crystal & case & functional & remark & ΔV_vac relative to the unmodified surface, referenced to the bulk-like potential in the slab interior [eV] \\
\hline
slab of GaN(0001) passivated with NH2 on ¾ of its uppermost Ga atoms and NH3 on the remaining ¼, at an added HF coverage of 1.0 per nm² & lateral cell area of 1.05 nm² & HSE06//r²SCAN+rVV10 & the polar slab has an unscreened field & -0.12 \\
initially bare 4H-SiC(11-20), after adsorbing 1.9 H per nm² & 1.07 nm² cell & HSE06//r²SCAN+rVV10 & r2SCAN+rVV10 missed its lab check on level shifts & -0.16 \\
initially clean Si(111)-(2×2) adatom–rest-atom surface after adsorption of 15.6 F atoms per nm² & lateral cell area of 1.53 nm² & rev-vdW-DF2//r²SCAN+rVV10 & a rebuilt layer, which a real surface needn't reach; r2SCAN+rVV10 missed its lab check on level shifts & 1.24 \\
rearranged form of bare monoclinic ZrO2(001), after replacing 11.2 O per nm² by S & lateral cell area of 1.07 nm² & HSE06//r²SCAN+rVV10 & a rebuilt layer, which a real surface needn't reach & 0.44 \\
surface formed by adsorbing HBr on bare rutile SnO2(110) at an areal density of 3.1 nm⁻² & lateral cell area of 1.29 nm² & HSE06//r²SCAN+rVV10 & sensitive to the slab's thickness & -0.14 \\
α-quartz SiO2(0001) with 9.7 geminal silanols per nm², after replacing 9.7 OH per nm² by Cl & 1.44 nm² cell & rev-vdW-DF2//r²SCAN+rVV10 & a rebuilt layer, which a real surface needn't reach & 0.41 \\
(2×1) Ge(100) with H on every dimer atom, one each, plus 4.7 adsorbed HCl per nm² & lateral cell area of 1.28 nm² & RPBE//r²SCAN+rVV10 & a rebuilt layer, which a real surface needn't reach; r2SCAN+rVV10 missed its lab check on level shifts & 0.98 \\
diamond(100)-(2×1), with one H on each dimer atom, after replacing 11.9 H per nm² by Cl & lateral cell area of 1.01 nm² & RPBE//r²SCAN+rVV10 & r2SCAN+rVV10 missed its lab check on level shifts & 2.29 \\
(001) surface of monoclinic WO3, bare at first, then loaded with 2.8 HCl per nm² & lateral cell area of 1.08 nm² & rev-vdW-DF2//r²SCAN+rVV10 & - & 0.10 \\
rearranged a-Si3N4 with F and NH, loaded with 3.4 adsorbed HF per nm² & lateral cell area of 1.16 nm² & RPBE//r²SCAN+rVV10 & a rebuilt layer, which a real surface needn't reach; one patch of a glass that a learned potential made & -0.37 \\
tetragonal SrTiO3(001) with SrO termination, initially bare, after uptake of 14.9 HF/nm² & lateral cell area of 1.21 nm² & rev-vdW-DF2//r²SCAN+rVV10 & a rebuilt layer, which a real surface needn't reach & 2.95 \\